Simulation summary

2H-MoSe2 (P63/mmc) with Ti on 4.17% of the Mo sites (6.7×10²⁰ cm⁻³), bulk layered crystal, periodic array of neutral dopants, at the undoped r2SCAN+rVV10 lattice, no spin-orbit coupling
functional: LAK on r²SCAN+rVV10 geometries
remark: not checked against measurements
shift on doping of the lowest level into which the conduction band edge splits: 0.010 eV
spectral weight of the lowest level into which the conduction band edge splits: 47 %
shift on doping of the second-lowest level into which the conduction band edge splits: 0.089 eV
spectral weight of the second-lowest level into which the conduction band edge splits: 49 %

InGaZnO₄ (R3m) with [W_In] = 4.9×10²⁰ cm⁻³ (4% of all In sites), Ga and Zn separated into different layers, periodic neutral dopants, undoped r2SCAN lattice parameters, site sym. 3m, w/o SOC
functional: r2SCAN
remark: not checked against measurements; dopant states pin the Fermi level, so the carrier count is an estimate
shift on doping of the lowest level into which the conduction band edge splits (majority spin): -0.024 eV
spectral weight of the lowest level into which the conduction band edge splits (majority spin): 90 %
shift on doping of the second-lowest level into which the conduction band edge splits (majority spin): 0.321 eV
spectral weight of the second-lowest level into which the conduction band edge splits (majority spin): 9 %

germanium (space group Fd-3m) substitutionally doped with beryllium to 6.8×10²⁰ atoms/cm³ (1.56 atomic percent), periodic dopants in the neutral charge state, undoped r2SCAN lattice vectors, spin-orbit effects omitted, bottom of the conduction band taken at L
functional: TASK on r²SCAN geometries
remark: not checked against measurements
shift on doping of the lowest level into which the conduction band edge splits: 0.017 eV
spectral weight of the lowest level into which the conduction band edge splits: 7 %
shift on doping of the second-lowest level into which the conduction band edge splits: 0.070 eV
spectral weight of the second-lowest level into which the conduction band edge splits: 74 %
shift on doping of the third-lowest level into which the conduction band edge splits: 0.299 eV
spectral weight of the third-lowest level into which the conduction band edge splits: 15 %